At the DFT (PBE) level, ordered ZnSe0.5Te0.5 (P3m1, No. 156) (-1.2% uniaxial strain along [0001]) shows a theoretical smallest direct gap of 0.508 eV. In the lab, unstrained ZnSe0.5Te0.5 (alloy, F-43m) shows a band gap of 2.12 eV. At the HSE06@PBE level, GaAl5As6 (Cm) shows a theoretical smallest direct gap of 2.202 eV.